{"compound": "Pt3Cu", "space_group": "P63/mmc, no. 194", "method": "HSEsol+SOC", "density of electronic states g(E) within roughly 0.2 eV on either side of the Fermi level [states/eV per atom]": 0.587}
{"compound": "Y4AsTe3", "space_group": "Cmmm, no. 65", "method": "DFT (LDA)", "density of electronic states g(E) within roughly 0.2 eV on either side of the Fermi level [states/eV per atom]": 0.409}
{"compound": "CsO3", "space_group": "P21, no. 4", "system": "using the RbO3 cell parameters", "method": "MS1", "density of electronic states g(E) within roughly 0.2 eV on either side of the Fermi level [states/eV per atom]": 1.002}
{"compound": "Pt2Al3", "space_group": "R-3m, no. 166", "method": "DFT (PBEsol)", "remark": "doubtful", "density of electronic states g(E) within roughly 0.2 eV on either side of the Fermi level [states/eV per atom]": 0.325}
{"compound": "YAuZnAl2", "space_group": "I4mm, no. 107", "method": "N12", "density of electronic states g(E) within roughly 0.2 eV on either side of the Fermi level [states/eV per atom]": 0.414}
{"compound": "NbCoSi", "space_group": "P-62m, no. 189", "method": "HLE17", "remark": "doubtful: the average over energy may be far from the value at the Fermi level itself, and can even change the other way", "density of electronic states g(E) within roughly 0.2 eV on either side of the Fermi level [states/eV per atom]": 0.844}
{"compound": "NiAgCu3", "space_group": "Imm2, no. 44", "system": "(001) in-plane biaxial strain of +1.5%", "method": "r²SCAN+rVV10", "density of electronic states g(E) within roughly 0.2 eV on either side of the Fermi level [states/eV per atom]": 0.414}
{"compound": "CuAl3", "space_group": "Pm-3n, no. 223", "method": "DFT (PBEsol)", "density of electronic states g(E) within roughly 0.2 eV on either side of the Fermi level [states/eV per atom]": 0.397}
{"compound": "NiAuSn", "space_group": "I4/mmm", "system": "-1.5% uniaxial strain along [100]", "method": "hybrid DFT (HSE06)", "density of electronic states g(E) within roughly 0.2 eV on either side of the Fermi level [states/eV per atom]": 0.443, "energy relative to the unstrained structure [meV atom⁻¹]": 0.969, "stress along the uniaxial loading direction (positive for tension) [GPa]": -1.218}
{"compound": "LaAu4Zn", "space_group": "F-43m, no. 216", "system": "using the LaPt4Zn cell parameters", "method": "r²SCAN+D3(BJ)", "density of electronic states g(E) within roughly 0.2 eV on either side of the Fermi level [states/eV per atom]": 0.472}
{"compound": "Ta2NbW5", "space_group": "P-4m2", "method": "BEEF-vdW", "density of electronic states g(E) within roughly 0.2 eV on either side of the Fermi level [states/eV per atom]": 0.517}
{"compound": "Si2Ge3C", "space_group": "Imm2, no. 44", "method": "DFT (r2SCAN)", "density of electronic states g(E) within roughly 0.2 eV on either side of the Fermi level [states/eV per atom]": 0.025}
{"compound": "Sr2N2Cl", "space_group": "C2/c", "system": "-2% biaxial strain in the (001) plane", "method": "DFT (PBEsol)", "density of electronic states g(E) within roughly 0.2 eV on either side of the Fermi level [states/eV per atom]": 0.455, "energy relative to the unstrained structure [meV atom⁻¹]": 4.758, "mean in-plane stress σ∥ (positive = tensile) [GPa]": -1.988}
{"compound": "AlPd2Ga", "space_group": "Cmcm, no. 63", "system": "using the MgPd2Ga cell parameters", "method": "r²SCAN+SOC", "density of electronic states g(E) within roughly 0.2 eV on either side of the Fermi level [states/eV per atom]": 0.322}
{"compound": "HfTiSe2Te2", "space_group": "Pm, no. 6", "method": "rVV10", "density of electronic states g(E) within roughly 0.2 eV on either side of the Fermi level [states/eV per atom]": 0.328, "G_VRH [GPa]": 19.47, "aggregate Young's modulus Y (VRH) [GPa]": 48.67, "polycrystalline Poisson's ratio ν (Hill average)": 0.250}
{"compound": "RuAuZnSn", "space_group": "F-43m", "method": "hybrid DFT (HSE06)", "density of electronic states g(E) within roughly 0.2 eV on either side of the Fermi level [states/eV per atom]": 0.613, "mean Fermi speed [10⁵ m/s]": 5.531}